SrZnInGa2 (space group Imm2) by PBEsol (remark: without LO-TO splitting) → ω_max(Γ) 221 cm^-1
MgCdZn2O4 (space group R3m, rhombohedral) by r2SCAN+D3(BJ) → average electron effective mass 0.22 m₀